Simulation summary

Al2Mg2O5 (P-1, triclinic) | RPBE+D3 (remark: doubtful: it includes the strain energy of another functional's geometry) | formation enthalpy -2.69 eV per atom